DFT results

compound, symmetry, system, functional, remark, result
an isolated pair of neutral Rh and Cd atoms, -, "lowest electronic state found, relative to the separate atoms", scalar-relativistic PBE0, not checked against measurements, pair interaction energy at an interatomic distance of 0.35 Å 8476.3 eV; pair interaction energy at an interatomic distance of 0.4 Å 5815.7 eV; pair interaction energy at an interatomic distance of 0.45 Å 4168.8 eV; pair interaction energy at an interatomic distance of 0.5 Å 3088.9 eV; pair interaction energy at an interatomic distance of 0.6 Å 1763.7 eV; pair interaction energy at an interatomic distance of 0.7 Å 1009.7 eV
amorphous Al2O3 with 7.2 F per nm², -, "reaction Al* + F* + SiI4(g) → AlI* + SiFI3(g) at a top Al atom (originally bonded to 2 O and 2 F), 1.11 nm² cell", rev-vdW-DF2//r2SCAN+rVV10, "not checked against measurements; one patch of a glass that a learned potential made; the surface is metastable, as it has a lower form", ligand-uptake reaction energy -0.12 eV
a-InGaZnO₄ obtained at a quenching rate of 3 K ps⁻¹, -, "In atom (bonded to 5 O at 2.10 to 2.27 Å), quenched structure 5, no defects", r2SCAN meta-GGA, "such values missed their lab check, which had only other elements; a learned potential made the glass; the sign means little, as η is near 1", ¹¹⁵In C_Q 129 MHz; η_Q 0.98
a free-standing (101) film of 6 cation layers cut from rutile (P42/mnm) SnO2, -, with 1 × (O added as a peroxide) on each face per 27 Å² cell, r2SCAN+rVV10, not checked against measurements, "mean cation Bader charge Q_B in cation layer 1 from the surface, averaged over the upper and lower faces 2.48 e; mean cation Bader charge Q_B in cation layer 2 from the surface, averaged over the upper and lower faces 2.60 e; mean cation Bader charge Q_B in cation layer 3 from the surface, averaged over the upper and lower faces 2.60 e"
gaseous Cu(OH)(Me-amd), -, "name: (N,N'-dimethylacetamidinato)(hydroxo)copper", ωB97M-V without VV10//ωB97X-D3(BJ), not checked against measurements, mean electronic polarisability at zero frequency 14.9 Å3
alpha-quartz SiO2, P3221, "interstitial N, net spin 0 μB at charge +1 and 1 μB at charge 0", DD-r2SCAN, a lower electronic state was found; such values missed their lab check, FWHM at 0 K of the luminescence from electron capture by a centre of charge +1 0.83 eV; emission FWHM at 0 K for hole capture in charge state 0 0.83 eV
"N-substituted o-Hf₀.₅Zr₀.₅O₂ (Pca2₁, polar) with N on 3.12% of anion sites and compensating vacancies on 1.56% of O sites", -, "stress-free, Hf₁₆Zr₁₆O₆₁N₂ SQS supercell, one configuration", DFT-LDA, not checked against measurements, ε_∞ (mean) 5.42
Pca21-phase ZrO₂ doped with 6.25% Al and 6.25% Gd (cation-site basis) and containing 3.12% compensating O vacancies (O-site basis), -, "mechanically free, single Zr₂₈Al₂Gd₂O₆₂ SQS, monodomain, long axis as 1, polarization as 3, sign of P taken from the fluorite reference", DFT-LDA, not checked against measurements; a more distorted form of the stress-free polar phase is lower, "piezoelectric charge constant d33 -6.3 pm/V; piezoelectric charge constant d31 -0.9 pm/V; piezoelectric charge constant d32 -1.9 pm/V; piezoelectric charge constant d15 -2.3 pm/V; piezoelectric charge constant d24 12.1 pm/V; clamped-film piezoelectric coefficient d33,f along c -7.19 pm/V"
Si₃N₄ capped with SiO₂, -, model's 43 Si atoms bonded to four N in the amorphous Si3N4 in a stack, PBEsol on HSE06 geometries, atoms' shifts narrowly missed their lab check; one small model of the interface; the frozen core made Si's shifts 12% too large in test molecules, "mean initial-state Si 2p core-level shift (CLS), referenced to the average BE inside the a-Si₃N₄ 0.04 eV; lowest initial-state Si 2p BE shift with respect to the average line position inside the a-Si₃N₄ -0.51 eV; maximum initial-state Si 2p XPS chemical shift, measured from the mean peak position inside the amorphous Si₃N₄ 0.99 eV"
monoclinic zirconium dioxide, -, "technetium atom occupying a zirconium lattice site (Tc_Zr), most stable configuration of each charge state", HSE06 hybrid DFT, the supercell may bias an open shell's anisotropy; not checked against measurements, "slope of the defect formation energy versus biaxial strain in the (001) plane (tensile positive) for charge state 0 90 meV/%; ∂E_form/∂ε for [100] uniaxial loading with free lateral relaxation, tensile strain positive, charge 0 6 meV/%"
an N vacancy near the interface of Si3N4 on the polar faces of GaN, -, "1.5 Å into the amorphous Si3N4 from interface 1, the Ga face, (0001), of GaN against Si3N4, at a site bonded to 1 Ga + 2 Si", r2SCAN meta-GGA, one site in one model; shallow levels aren't counted; the defect moves or rebonds away from this site, most stable defect charge state with the Fermi energy at the valence-band maximum of GaN 1 e; charge state with the lowest formation energy for E_F at the CBM of GaN -1 e
Si–C bond cleavage in the low-k organosilicate cluster model Si(OSiH₃)₃–CH₃ by F⁻ with NH₄⁺ in aqueous solution, -, "microsolvated by 3 additional H2O, c(preassociated etchant) = 1 mol/L, direct path without an adduct", ωB97M-V/SMD//B3LYP-D4, this method missed its lab check, "ΔG‡ at 25 °C (maximum rise in G from the reactants or any prior minimum) 180.7 kJ mol⁻¹; log₁₀(k_TST/s⁻¹) per bond (25 °C, [preassociated etchant] = 1 M) -18.9"
the reaction Al(CH3CH(CH2)CH3)I2* → Al(CH3CH(CH2)CH3)I* + I* on Al-terminated Al3Ti(110), -, -, harmonic transition-state theory on r2SCAN+rVV10//rev-vdW-DF2, the same calculation in rev-vdW-DF2 missed its lab check on barriers, log10 of the backward rate constant in site⁻¹ s⁻¹ at 300 °C and unit coverages 11.6; log10 of the fraction of gas-phase collisions with the surface that lead to reaction at 300 °C 0.0
gaseous TaCl4(NHtBu), -, name: (tert-butylamido)tetrachlorotantalum, ωB97M-V//ωB97X-D3(BJ), -, anion relaxation energy (E_relaxed − E_neutral geometry) -0.44 eV
an isolated pair of neutral K and Sb atoms, -, "lowest electronic state found, spin-unrestricted", scalar-relativistic PBE0, unlike r2SCAN's, number of spin-up minus spin-down electrons with the atoms 0.25 Å apart 2
"bare ruthenium(0001) versus amorphous SiO₂, OH coverage 4.1 nm⁻²", -, "initial uptake of MoCl5 after the inhibitor acetylacetone (enol) (100 Pa; a layer with a one-molecule gap in each cell wherever it stays), under 10 Pa of precursor", transition-state theory on r2SCAN+rVV10 (no better than guessing on published processes), "this method missed its lab check on sticking probabilities; first steps on ideal surfaces, not a film's selectivity; one patch of a glass that a learned potential made; the slab has a lower form; this approach missed its lab check on selectivity; uptake on Ru(0001) may be too high; uptake on SiO2 may be too low", log10 of the ratio of the uptake rate on Ru(0001) to that on SiO₂ at 250 °C 1.0; log10 of the ratio of the uptake rate on Ru(0001) to that on SiO₂ at 400 °C 1.8; log10 of the ratio of the uptake rate on Ru(0001) to that on SiO₂ at 550 °C 2.2
"clean, distorted cubic TaN(100) surface", -, "reacted SiCl4 (split into Si (on N) and 4 × Cl (on Ta)), adsorbate coverage of 0.65 per nm²", r2SCAN on r2SCAN+rVV10 geometries, "the thin slab distorts; the surface is metastable, as it has a lower form; other products may be lower", surface work function in the presence of the adsorbate 4.28 eV
amorphous In-Ga-Zn oxide (In:Ga:Zn = 1:3:6), -, "O atom (neighbours Zn at 1.96 Å (which has 3 O), Zn at 1.96 Å (4 O), Zn at 1.98 Å (4 O), Zn at 2.14 Å (5 O); 3.2 Å from the defect) at an O vacancy holding one H (charge 0; as H on metal; the missing O was bonded to 1 In, 1 Ga and 2 Zn; nearest metals Zn at 1.7 Å, Zn at 1.9 Å, Ga at 2.2 Å, In at 2.3 Å and Zn at 2.8 Å)", LAK on r2SCAN geometries, not checked against measurements; a learned potential made the glass; it may ionize in a larger cell; this form is never the stable one in HSE06, contact hyperfine parameter for O-17 -73.8 MHz; ¹⁷O hyperfine principal value (smallest in magnitude) -64.8 MHz; principal ¹⁷O hyperfine coupling constant of intermediate magnitude -64.9 MHz; largest-magnitude principal component of the oxygen-17 hyperfine interaction -91.8 MHz
gas-phase reaction Y(EtCp)3 + NH3 → Y(EtCp)2(NH2) + EtCpH, -, -, PBE0-D3(BJ), -, "magnitude of the imaginary vibrational frequency at the first-order saddle point 737 cm^-1; r‡(N···H), breaking 1.561 Å; r‡(Y···C), breaking 3.658 Å; C-H distance of the forming bond at the TS 1.262 Å; Y-N distance of the forming bond at the TS 2.268 Å"
oxygen vacancy in amorphous In–Zn–O (In:Zn = 1:1), -, "site-averaged (3 sites), O site coordinated by 1 In + 2 Zn", HSE06 hybrid DFT, a learned potential made the glass; not checked against measurements, "smallest single-jump barrier for the vacancy to move, charge +2 0.60 eV"
Li2Pd3B, P4332, r2SCAN structure, LAK, -, ρ₀λ product (constant mean free path approximation) 23.9 ×10⁻¹⁶ Ω m²
the reaction H2O* + Cl* → HCl* + OH* on Mo/Si-terminated tetragonal MoSi2(110), -, -, rev-vdW-DF2, not checked against measurements, "reaction energy E_rxn, non-interacting separate adsorbates 0.80 eV"
"Cl atom transfer from adsorbed SiCl₃CH₃ to the Si-terminated CoSi₂(111) surface, leaving SiCl₂CH₃*", -, -, rev-vdW-DF2, not checked against measurements, "reaction energy E_rxn, non-interacting separate adsorbates -0.64 eV"
a (111) superlattice of perovskite SrTiO3 and SrSnO3, -, "1 and 1 cation planes in turn, stress-free, space group P21/c", r2SCAN+rVV10, not checked against measurements, normalised weight w_O at the valence band edge 0.97; normalized projection of the CBM onto Ti atoms 0.68; normalized projection of the CBM onto O atoms 0.17; normalized projection of the CBM onto Sn atoms 0.15